WC gives a (100)-oriented surface of LiAgSO4 (No. 82) (thickness t = 10.1 Å) (remark: doubtful: it includes the strain energy of another functional's geometry) a surface energy γ of 0.4 J/m2.